{"compound": "Et2Zn on a clean Ir(111) surface", "system": "coverage 0.98 per nm², reacted: split into ZnC2H5 (on Ir) and C2H5 (on Ir), 1 Zn-C bond opened", "method": "r2SCAN+rVV10", "shortest adsorbate–surface Zn–Ir distance [Å]": 2.58, "shortest adsorbate–surface C–Ir distance [Å]": 2.12}